Task: estimate the DFT (r2SCAN) result for a Pd-for-Zr substitution (Pd_Zr) in HfO₄Zr in P2₁ (alloy with ordered site occupancies).
Answer: shortest Pd–O separation, defect charge -4 2.06 Å and Δr(Pd) from the lattice site, q = -4 1.17 Å